DFT results

monoclinic HfO2 (P21/c, No. 14), pair made of a Sn dopant on a Hf site and a Ba dopant on a Hf site, charge -1, spin 1/2, about C1 symmetry, nucleus: Hf with 7 O at 2.02 to 2.32 Å, 2.11 Å from the atom with the most spin / r²SCAN on HSE06 geometries / net spin on the atom (in its Voronoi cell): -0.001 electrons
4H-SiC (P63mc), S on C's site next to interstitial C, 4H polytype, charge +1, spin 1/2, on the hexagonal site of C, about C1 symmetry, nucleus: C with 1 C at 1.42 Å and 3 Si at 1.81 to 1.87 Å, 1.42 Å from the atom with the most spin / r²SCAN on HSE06 geometries / net spin on the atom (in its Voronoi cell): 0.084 electrons
diamond cubic Si (Fd-3m, No. 227), interstitial Ti, charge 0, spin 1, about C3v symmetry, nucleus: Ti with 10 Si at 2.43 to 2.78 Å, part of the defect and with the most spin / DD-PBE0 on HSE06 geometries (remark: the ground state is unsure) / net spin on the atom (in its Voronoi cell): 0.991 electrons